Simulation summary

According to PET-OMat-S (machine-learned potential), AlBNP (space group P3m1, trigonal) (under biaxial strain of -1% in the (0001) plane) has a volume of 11.4 Å³/atom.
At the DFT (PBE) level, FeCoNa2F6 (space group C2/m, monoclinic) shows a density of 3.768 g/cm³, a mean distance to the nearest neighbour of 2.118 Å, a lattice constant a of 10.35 Å, a lattice constant b of 3.101 Å, a lattice constant c of 7.544 Å and a β of the conventional cell of 90.43 °.
According to DFT (PBEsol), Mo2TaTi (space group Imm2, orthorhombic) (under biaxial strain of +1% in the (100) plane) has a volume of 16.1 Å³/atom.
At the DFT (r2SCAN) level, Ge3N4 (space group P31c) shows a mean electron effective mass of 0.26 m_e.
At the DFT (r2SCAN) level, Al2MnB6 (space group R-3m, rhombohedral) shows a density of states within about 0.2 eV of the Fermi level of 0.199 states/eV per atom, a spin polarisation near the Fermi level of -11.48 % and a largest spin moment on one atom of 3.324 μB.
According to DFT (PBEsol), PtNi3SiGe3 (space group Pm) (-3% biaxial strain in the (001) plane) has a lattice constant a of 5.201 Å, a lattice constant b of 3.371 Å, a lattice constant c of 6.025 Å, a density of 9.700 g/cm³, a mean distance to the nearest neighbour of 2.325 Å and a shortest distance from Si to its first shell of neighbours of 2.221 Å.
According to rigid-ion Morse (force field), ZrSiGeO6 (space group P2, monoclinic) has a lowest optical phonon at the zone centre (negative if imaginary) of -38.61 cm⁻¹.
At the PET-OMAD-S (machine-learned potential) level, ZrHfN2 (space group P-6m2, hexagonal) (biaxially strained by -3% in the (0001) plane, cell otherwise fixed) shows an energy relative to the unstrained cell of 41.55 meV/atom and a mean in-plane stress, positive in tension of -20.50 GPa.
In the lab, NaCl (Fm-3m) shows a band gap of 9.0 eV. At the GW (G₀W₀@PBE) level, table salt shows a calculated smallest direct gap of 8.070 eV.
At the PBE+U level, CrV2Rb2O7 (space group P-421m, tetragonal) shows a net magnetic moment of 0.33 μB/atom.
Measurements on LuAlO3 (perovskite, Pnma) find a density of 8.3 g/cm³ (single crystal, Ce-activated). According to DFT (r2SCAN), LuAP (space group Cm, monoclinic) has a density of 6.969 g/cm³, a mean distance to the nearest neighbour of 1.924 Å, a lattice constant a of 12.34 Å, a lattice constant b of 3.099 Å, a lattice constant c of 6.547 Å and a β of the conventional cell of 107.9 °.
According to DFT (PBEsol), beryllium (space group P63/mmc, hexagonal) (under biaxial strain of +0.8% in the (0001) plane) has a lowest optical phonon at the zone centre (negative if imaginary) of 471.3 cm⁻¹.